[vdW-DF-C09] rhombohedral WS2, -1.2% biaxial strain parallel to (0001): me* = 0.48 mₑ
[DFT (PBE)] trigonal InGa3Al2N6 (P3m1, No. 156): me* = 0.18 mₑ
[WC] rhombohedral GaP (R-3m, No. 166): me* = 0.26 mₑ [experiment: GaP (F-43m): electron mass = 0.25 m_e (n-type, cyclotron mass, B along [100], pulsed-field cyclotron resonance)]
[DFT-LDA] triclinic ordered Zr0.5Hf0.25Ti0.25O2 (P1, No. 1), +1% (100) biaxial strain, out-of-plane dimension fixed (remark: doubtful): me* = 2.44 mₑ
[r2SCAN+D3(BJ)-ATM] rhombohedral ordered Mg0.5Zn0.5O (R3m, No. 160), +2.4% (0001) biaxial strain, out-of-plane dimension fixed: me* = 0.27 mₑ
[DFT (PBEsol)] BaAl2SnO6 (R32), at 6 GPa (remark: doubtful: the gap is so narrow that the bands may be inverted): me* = 0.17 mₑ
[DFT (PBEsol)] tetragonal GaAl2Sb3 (I-4m2, No. 119), +1% uniaxial deformation along [001]: me* = 0.07 mₑ
[PBEsol+U] rhombohedral BiFeO3 (R3c), at 10 GPa: me* = 1.31 mₑ